Computed values

Crystal  Symmetry  Case  Functional  Remark  Result
orthorhombic GeMgN2  -  O substituting for N (ON), position 4a, x/a = 0.06, y/b = 0.61, z/c = 0.37  r2SCAN with HSE06 band edges  -  unpaired electrons (charge +1) 0.00; unpaired electrons (charge 0) 1; unpaired electrons (charge -1) 0.00
Sr3Te2S  I4/mmm  interstitial Sr  r2SCAN+rVV10 with HSE06 band edges  further charges may be stable  unpaired electrons (charge +2) 0.00; unpaired electrons (charge +1) 1
AlF5Sr  #14  Be substituting for Al (BeAl), reduced coordinates (0.3, 0.21, 0.66), position 4e  r2SCAN with HSE06 band edges  -  unpaired electrons (charge 0) 1; unpaired electrons (charge -1) 0.00
monoclinic La2O5Si  -  Zr substituting for La (ZrLa), reduced coordinates (0.01, 0.12, 0.23), position 4e  r2SCAN with HSE06 band edges  -  unpaired electrons (charge +1) 0.00; unpaired electrons (charge 0) 1; unpaired electrons (charge -1) 0.00; unpaired electrons (charge -2) 1
Mg2O4Si  #36  missing Mg atom (VMg), position 4a, x/a = 0, y/b = 0.36, z/c = 0.17  r2SCAN with HSE06 band edges  -  unpaired electrons (charge -1) 1; unpaired electrons (charge -2) 0.00
CaGa2Se4  #97  Ca-on-Ga antisite (CaGa)  r2SCAN+rVV10 with HSE06 band edges  further charges may be stable  unpaired electrons (charge +3) 0.00; unpaired electrons (charge +1) 0.00; unpaired electrons (charge 0) 1; unpaired electrons (charge -1) 0.00
Ba2O5Y2  #12  missing Ba atom (VBa)  r2SCAN with HSE06 band edges  further charges may be stable  unpaired electrons (charge +2) 0.00; unpaired electrons (charge 0) 0.00; unpaired electrons (charge -1) 1; unpaired electrons (charge -2) 0.00
InVO4  Cmcm  interstitial H  r2SCAN with HSE06 band edges  -  unpaired electrons (charge +1) 0.00; unpaired electrons (charge 0) 1
Ba<sub>2</sub>GeSb<sub>4</sub>S<sub>10</sub>  P4<sub>2</sub>/mbc  europium dopant on an antimony site, 8h position, fractional coordinates 0.04, 0.84, 0  r2SCAN+rVV10 with HSE06 band edges  -  unpaired electrons (charge 0) 6; unpaired electrons (charge -1) 7
K2Mg2AsP  P4mm  Li on Mg's site  r2SCAN+rVV10 with HSE06 band edges  further charges may be stable  unpaired electrons (charge 0) 1; unpaired electrons (charge -1) 0.00
Ba2AsSe3Br  Pnma  Ge on As's site  r2SCAN+rVV10 with HSE06 band edges  -  unpaired electrons (charge +1) 0.00; unpaired electrons (charge 0) 1; unpaired electrons (charge -1) 0.00
alpha-CN2Sr  -  N self-interstitial (N_i)  r2SCAN with HSE06 band edges  -  unpaired electrons (charge +1) 0.00; unpaired electrons (charge 0) 1; unpaired electrons (charge -1) 0.00; unpaired electrons (charge -2) 1; unpaired electrons (charge -3) 0.00
Mg2SeTe  #8  missing Se atom (VSe), position 2a, x/a = 0.93, y/b = 0, z/c = 0.29  r2SCAN+rVV10 with HSE06 band edges  further charges may be stable  unpaired electrons (charge +2) 0.00; unpaired electrons (charge 0) 0.00; unpaired electrons (charge -1) 1
ZB AsGa  -  Ba substituting for Ga (BaGa)  r2SCAN with HSE06 band edges  -  unpaired electrons (charge +1) 0.00; unpaired electrons (charge 0) 1; unpaired electrons (charge -1) 0.00
NZP-type BaO24P6Zr4  -  Al substituting for Zr (AlZr), 6c site (0, 0, 0.15)  r2SCAN with HSE06 band edges  further charges may be stable  unpaired electrons (charge 0) 1; unpaired electrons (charge -1) 0.00
As2CaZn2  #164  Zn self-interstitial (Zn_i)  r2SCAN with HSE06 band edges  further charges may be stable  unpaired electrons (charge +2) 0.00; unpaired electrons (charge +1) 1; unpaired electrons (charge 0) 0.00